Calculated properties

tetragonal Al1 Ba1 F1 O4 Sr2 (I4/mcm, #140) by AFQMC on the volume (against r²SCAN) -> volume correction ΔV/V from AFQMC -0.7 %
orthorhombic Al1 As2 K2 Na1 (Ibam, #72) by AFQMC on the volume (against r²SCAN+rVV10) -> volume correction ΔV/V from AFQMC 1.3 %
rhombohedral Ba2 O6 Sr1 Te1 (R$\bar{3}$, #148) by AFQMC on the volume (against r²SCAN) -> volume correction ΔV/V from AFQMC -1.0 %